At the AM05 level, BaAlAsPO8 in P3m1 (+3.6% shear strain between [1-100] and [0001]) shows a DOS near E<sub>F</sub> (about ±0.4 eV) of 0.523 states/eV per atom.